DFT results

Task: estimate the HSE06+SOC result for p-type transport in hexagonal AsKZn (P63/mmc).
Answer: thermoelectric power at 600 K and a carrier density of 1e+18 cm⁻³ 514 μV K⁻¹, thermoelectric power at 600 K and a carrier density of 1e+19 cm⁻³ 322 μV K⁻¹, thermoelectric power at 600 K and a carrier density of 1e+20 cm⁻³ 170 μV K⁻¹ and thermoelectric power at 600 K and a carrier density of 1e+21 cm⁻³ 75 μV K⁻¹

Task: estimate the r2SCAN+rVV10 result for trigonal disodium hexahydroxoplatinate (P-3).
Answer: closest O–H contact distance 0.98 Å, closest Pt–O contact distance 2.02 Å and closest Na–O contact distance 2.31 Å